Calculated properties

Q: What does r2SCAN+rVV10 give for a P substitutional on Te (P_Te) in Bi₃SbTe₆ in R-3m, No. 166 (ordered alloy, 3-fold Bi-coordinated 6c site, mean host bond length 3.07 Å)?
A: The phosphorus Bader net charge at a total defect charge of -1 is -0.67 e.

Q: What does PBEsol on HSE06 geometries give for Ca on Al's site next to interstitial H in α-Al2O3 in R-3c (charge -1, spin 1/2, about C1 symmetry, nucleus: Al with 6 O at 1.84 to 1.98 Å and 1 H at 1.91 Å, 1.91 Å from the atom with the most spin) (remark: this charge is never the stable one)?
A: The e²qQ/h of ²⁷Al is -3.29 MHz and the integrated spin magnetization in the atom's Voronoi volume is 0.007 electrons.

Task: estimate the HSE06 on r2SCAN geometries result for AlSb (F-43m) at 6.25% Mg occupancy of the Al site (1.1×10²¹ Mg atoms per cm³) (periodically repeated neutral impurity, at the pure host's r2SCAN+rVV10 lattice constants, SOC not included) (remark: not checked against measurements).
Answer: hole Fermi energy (E_v − E_F) with the acceptors replaced by host atoms and their holes compensated by jellium 0.280 eV

Task: estimate the r2SCAN result for an isolated 0.66 nm thick (112) slab of NbP in I4₁md, No. 109 (6 atomic layers, unlike faces with the top one Nb-terminated, with 3.4 F atoms/nm² adsorbed in an ordered layer on the top face, in a competing spin state with moments of up to 0.42 μB that sum to 0.9 μB) (remark: magnetic here, unlike the bulk, perhaps spuriously; functionals differ widely on its moments).
Answer: energy per 13-atom cell above the magnetic state with local moments of up to 0.4 μB totaling 0.7 μB -0.001 eV

Q: What does TASK on r2SCAN geometries give for heavily doped SiGe (F-43m) with 1.56% substitution of Ge by Zn ([Zn] = 3.7×10²⁰ cm⁻³) (ordered alloy, neutral dopants in a periodic supercell, undoped r2SCAN lattice parameters, without SOC) (remark: the same calculation in HSE06 missed its lab check; the mass is rough, as the band is strongly mixed)?
A: The hole optical mass is 0.332 m_0 and the unscreened plasma frequency is 1.74 eV.

Q: What does DD-r2SCAN give for a F substitutional on C neighboring a C-on-Si antisite (F_C–C_Si) in 4H-SiC (h site of Si, k site of C, net magnetization 0 μB in the +3 charge state and 1 μB in the +2 charge state, +3 charge state in a metastable structure)?
A: The configuration-coordinate difference ΔQ between the q = +3 and q = +2 equilibrium geometries is 0.64 amu^½ Å and the largest atom displacement on changing charge state, +3/+2 is 0.06 angstrom.

Q: What does HSE06 give for an O interstitial (Oᵢ) in ordered AlSb₀.₁₂₅As₀.₈₇₅ in F-43m, No. 216 (ordered alloy) (remark: a lower state may be missing; may be too deep; this method missed its lab check)?
A: The ε(1−/2−) − E_v is 0.73 eV and the E_c − ε(1−/2−) is 0.93 eV.

Q: What does DD-RSH-CAM give for a K interstitial (Kᵢ) in sphalerite ZnSe?
A: The shortest K–Zn separation, defect charge +1 is 2.73 angstrom.

Q: What does r2SCAN+rVV10 give for the etch step (*Ge)Ge(OH)3 + H2O(g) → *GeH + Ge(OH)4(g) (H2O breaking the last Ge-Ge back bond; once the site has reacted with 2 H2O) on slab of Ge(111) whose top-layer atoms are each capped with one H (A_cell = 1.25 nm²) (remark: its k-points omit Γ, so the gap may be too wide)?
A: The pre-reaction highest occupied energy level of the slab with respect to vacuum is -4.72 eV and the E_LUMO (slab, before reaction, vs. vacuum) is -3.22 eV.

Q: What does HSE06 + one-dimensional multiphonon theory give for Ga on Si's site next to Zr on Si's site in alpha-quartz SiO2 in P3221 (net spin 2 μB at charge +1 and 1 μB at charge 0, in a metastable form at charge +1) (remark: the same atoms are lower as another defect; from an extrapolated curve; such values missed their lab check badly, and real capture can be far faster)?
A: The direct NMP hole capture cross section, 300 K, charge state 0 is 2.1e-17 cm², the direct NMP hole capture cross section, 150 K, charge state 0 is 1.5e-18 cm², the direct NMP hole capture cross section, 450 K, charge state 0 is 7.9e-17 cm², the hole trapping coefficient at 300 K via direct multiphonon emission, trap charge state 0 prior to capture is 1.2e-10 cm³/s and the local Arrhenius activation energy of the cross-section for capturing a hole at charge 0, near 300 K is 0.09 eV.

Task: estimate the LAK on r2SCAN geometries result for an O atom (bonded to 1 In, 1 Ga and 1 Zn; 3.42 Å from the defect) at an O vacancy (charge +2; the missing O was bonded to 1 In, 1 Ga and 1 Zn; nearest metals Ga at 2.0 Å, Zn at 2.3 Å, In at 2.8 Å, Ga at 3.1 Å and Zn at 3.1 Å) in a-In–Ga–Zn–O with cation ratio In:Ga:Zn = 1:4:1 (remark: such values missed their lab check; a learned potential made the glass; includes a lasting rearrangement of the glass).
Answer: ¹⁷O NMR quadrupolar coupling parameter C_Q 5.52 MHz

Task: estimate the HSE06 result for a Ge substitutional on Zr neighboring a C substitutional on O (Ge_Zr–C_O) in m-ZrO₂ (charge -1, spin 1/2, on the O site with 4 Zr at a mean 2.21 Å, about C1 symmetry, nucleus: O with 3 Zr at 2.04 to 2.15 Å, 2.71 Å from the atom with the most spin) (remark: this charge is never the stable one).
Answer: integrated p spin density inside the atomic PAW sphere 0.011 electrons